According to r2SCAN+U, monoclinic KV(SO4)2 in C2/m, No. 12 has a net magnetic moment of 0.00 μB/atom.
At the r2SCAN+U level, orthorhombic Ag2CrF5 in Immm, No. 71 shows a net magnetic moment of 0.00 μB/atom.
At the r2SCAN+U level, monoclinic Sr3CrTi2O9 in C2/m, No. 12 shows a net magnetic moment of 0.00 μB/atom.
According to DFT (r2SCAN), InMo4S8 in F-43m has a net magnetic moment of 0.08 μB/atom.
At the DFT (r2SCAN) level, orthorhombic SrMnN3 in Cmcm, No. 63 shows a net magnetic moment of 0.00 μB/atom.
According to r2SCAN+U, Sr2CoO3Cl in P21/m has a net magnetic moment of 0.00 μB/atom.
At the DFT (r2SCAN) level, rhombohedral Ba2YbBiO6 in R-3, No. 148 shows a net magnetic moment of 0.00 μB/atom.
According to r2SCAN+rVV10, orthorhombic MnScInSe3 in Cmcm, No. 63 has a net magnetic moment of 0.00 μB/atom.
According to r2SCAN+U, elpasolite Rb2NaCrF6 has a net magnetic moment of 0.30 μB/atom.
At the DFT (r2SCAN) level, orthorhombic CoSe2 shows a net magnetic moment of 0.33 μB/atom.
According to DFT (r2SCAN), tetragonal Ba2IrO4 in I4/mmm, No. 139 has a net magnetic moment of 0.13 μB/atom.
At the DFT (r2SCAN) level, CoHC5O4 in C2/m shows a net magnetic moment of 0.27 μB/atom.
According to DFT (r2SCAN), cubic CuMgCr4Se8 in F-43m, No. 216 has a net magnetic moment of 0.80 μB/atom.
According to DFT (r2SCAN), monoclinic MnV2Se4 in C2/m, No. 12 has a net magnetic moment of 0.00 μB/atom.
According to DFT (r2SCAN), Sc3CoC4 in Immm has a net magnetic moment of 0.00 μB/atom.
According to r2SCAN+rVV10, orthorhombic CsAgUS3 in Cmcm, No. 63 has a net magnetic moment of 0.33 μB/atom.